Li2ZrF6 (C2/c), electrons; r²SCAN + spin-orbit coupling (remark: The electrons are so heavy that they may hop rather than move in bands, which the calculation assumes); Seebeck coefficient at 300 K (doping 1e+18 per cm³) -783 μV/K; Seebeck coefficient at 300 K (doping 1e+19 per cm³) -585 μV/K; Seebeck coefficient at 300 K (doping 1e+20 per cm³) -386 μV/K; Seebeck coefficient at 300 K (doping 1e+21 per cm³) -187 μV/K